When the removal of one surface atom as AlF(g) on F-covered Al(100) at a coverage of 9.4 F atoms/nm², starting from the clean surface (1.27 nm² cell) is calculated with r²SCAN+rVV10 (remark: not checked against measurements; a rebuilt layer, which a real surface needn't reach; an upper bound), the removal energy of the most easily removed site found, with surface species providing any ligands is 2.88 eV.

When the removal of one surface atom as SiI4(g) on Si0.5Ge0.5(100)-(2×1) surface with one H on each dimer atom, after I has replaced 3.3 H per nm² (1.23 nm² cell) is calculated with RPBE//r²SCAN+rVV10 (remark: not checked against measurements; an upper bound; one random arrangement of the alloy), the removal energy of the most easily removed site found, with surface species providing any ligands is 4.15 eV.